First-principles data

Compound & Theory & Remark & Barrier height from the separately adsorbed reactants [eV] \\
\hline
H$_{2}$O* + Br* → HBr* + OH* on Mo(111) & r2SCAN+rVV10//rev-vdW-DF2 & the same calculation in rev-vdW-DF2 missed its lab check; the saddle is mainly another motion than the bond's breaking & 1.67 \\